CaMn$_3$Te$_4$ [P$\bar{3}$m1, no. 164] / PET-OMat-S (machine-learned potential) (remark: not the ground state) / lowest zone-center optical phonon frequency (negative if imaginary) 50.28 cm-1
Hg$_5$Se$_2$Te$_3$ [C2, no. 5], +3% biaxial strain in the (001) plane / SevenNet-0 (machine-learned potential) / cell volume per atom 35.1 Å³/atom
Rb$_2$SrSnIBr$_5$ [Pmmm, no. 47] / PBE+D3(BJ) / reciprocal of the direction-averaged inverse hole effective mass 0.181 m0
FeOCl-type titanium nitride bromide, +1.5% biaxial strain in the (001) plane / r²SCAN+rVV10 / lowest zone-center optical phonon frequency (negative if imaginary) 73.77 cm-1
SnSb$_2$Te$_4$, nanosheet, +2.4% biaxial strain in its plane / DFT-PBE / VBM depth below vacuum 5.10 eV
Nb$_2$CAs MAX phase, -1.2% biaxial strain in the (0001) plane / DFT-PBEsol / cell volume per atom 13.9 Å³/atom
V$_4$Sb$_2$O$_9$ [Pbam, no. 55] / PBE+U / length of lattice vector a 8.198 Å / lattice parameter b 8.468 Å / c 6.135 Å
Zr$_4$MoN$_5$ [R$\bar{3}$m, no. 166] / DFT-PBE / cell volume per atom 11.8 Å³/atom